compound	space group	case	measured	theory	remark	CBM depth below vacuum [eV]
TiS$_2$I$_2$	-	$\mathrm{Cl_{S}}$ center (site 1 of 2) in a sheet, 1 in 12	-	optPBE-vdW	doubtful	5.37
YPdAs	P63mc	(11-20) surface, 4.3 Å film	-	r2SCAN meta-GGA	-	3.55
(11$\bar{2}$0) Al$_3$GaN$_3$As surface	#156	6.5 Å film	-	DFT (PBEsol)	-	3.96
(001) AgPdF$_4$ surface	#14	11.2 Å film	-	DFT (PBEsol)	-	6.59
ordered Hf$_{0.75}$Ti$_{0.25}$SSe	#8	atomically thin sheet, 2 layers	-	DFT-LDA	-	5.70
CdSn2O2Br2	C2/m	sheet, 3 layers	-	DFT (PBEsol)	-	3.77
(110) InGeI$_3$ surface	#63	4.1 Å film	-	HSE06 hybrid DFT	doubtful: the cell's symmetry or starting geometry may have kept it from a lower structure	4.51
(110) MnCs$_2$Cl$_6$ surface	#225	3.6 Å film	-	PBEsol+SOC	-	4.90
ordered W$_{0.5}$Mo$_{0.5}$S$_{1.5}$Se$_{0.5}$	#6	atomically thin sheet, 2 layers	-	rev-vdW-DF2	doubtful	4.62
CuTeSeCl	#14	atomically thin sheet, 2 layers	-	r2SCAN+D4	-	4.41
(11$\bar{2}$0) ordered Mg$_{0.8}$Zn$_{0.2}$Se surface	#160	8.3 Å film	-	HLE17	-	4.04
MgCd2Se3	P-3m1	(11-20) surface, 7.9 Å film	-	MS0	-	4.46
(11$\bar{2}$0) cesium strontium bromide surface	#161	4.2 Å film	-	DFT (PBEsol)	-	2.22
Hg2SeTe	Pmn21	(100) surface, 9.0 Å film	-	HSE12	-	4.20
zinc-blende InP	F-43m	(110) surface, 18.7 Å film	electron affinity = 4.38 eV (single crystal, (110) face, photoelectric threshold minus gap)	WC	-	4.21
(11$\bar{2}$0) TiCdTeO$_6$ surface	#149	5.2 Å film	-	HSE06 hybrid DFT	-	4.96
Bi2S2Se	Immm	(010) surface, 5.5 Å film	-	DFT-LDA	-	4.37
(100) ReLaK$_2$N$_4$ surface	#82	15.2 Å film	-	optPBE-vdW	-	2.25
Li2MgTiO4	I-4m2	(100) surface, 6.0 Å film	-	r2SCAN meta-GGA	-	3.49
BaBi2O6	P-31m	(10-11) surface, 3.7 Å film	-	r2SCAN meta-GGA	-	5.08
La2ZnPtO6	P21/c	(010) surface, 11.4 Å film	-	DFT (PBEsol)	-	4.70
(101) β-silver cadmium iodide surface	#121	17.0 Å film	-	DFT-LDA	-	4.26
(100) Cu$_2$SiSe$_3$ surface	#36	17.2 Å film	-	DFT (PBEsol)	-	3.85
InBiS	-	Se substituting for S in a sheet, 1 in 12	-	HSE06 hybrid DFT	-	3.22